First-principles data

r2SCAN+rVV10//rev-vdW-DF2 run on the reaction BH3* → BH2* + H* on Mo(110) precovered with 8.0 O per nm², 1.12 nm² cell (remark: the same calculation in rev-vdW-DF2 missed its lab check on clean surfaces' barriers) finished: reverse reaction barrier with respect to separately adsorbed products = 0.48 eV, coverage-induced shift of the transition-state energy from its clean-surface value, both relative to the gas phase = 0.83 eV
r2SCAN+rVV10//rev-vdW-DF2 run on elementary step *H2 → 2 *H on Ru(10-15) in the presence of 2.4 adsorbed EtCp per nm², 1.69 nm² cell (remark: the same calculation in rev-vdW-DF2 missed its lab check on clean surfaces' barriers) finished: reverse reaction barrier with respect to separately adsorbed products = 0.89 eV, E_TS relative to the gas-phase reactant = -0.35 eV